First-principles data

Formula & System & Theory & d_min(Co-Al) [Å] & Dilation normal to the GB plane relative to the clean GB [Å] \\
\hline
Co substituting for Sc at the Σ3 (112)[1-10] symmetric tilt grain boundary of L1₂ Al3Sc & solute concentration per unit boundary area: 1.22 nm⁻² & r²SCAN & 2.42 & -0.17 \\